First-principles data

O-deficient orthorhombic Pca2_1 Hf₀.₇₅Zr₀.₂₅O₂ with uncompensated vacancies on 3.12% of the O sites, zero external stress, one Hf₂₄Zr₈O₆₂ SQS supercell, one domain, index 1 for the long axis and 3 for the polar axis, pointing along P relative to fluorite
functional: r²SCAN
remark: not checked against measurements
piezoelectric charge constant d33: -2.9 pm/V
piezoelectric charge constant d31: -3.0 pm/V
piezoelectric charge constant d32: -1.8 pm/V
piezoelectric charge constant d15: -2.9 pm/V
piezoelectric charge constant d24: 6.9 pm/V
clamped-film piezoelectric coefficient d33,f along c: -4.38 pm/V

wurtzite-structure AlN containing 8.33 at.% magnesium and 8.33 at.% tin relative to total cations, stress-free, Al₄₀Mg₄Sn₄N₄₈ SQS supercell, one configuration, monodomain
functional: DFT-LDA
remark: the same calculation in r2SCAN+rVV10 missed its lab check
piezoelectric charge constant d33: 7.5 pm/V
piezoelectric charge constant d31: -3.1 pm/V
piezoelectric charge constant d15: -3.9 pm/V
clamped-film piezoelectric coefficient d33,f along c: 5.40 pm/V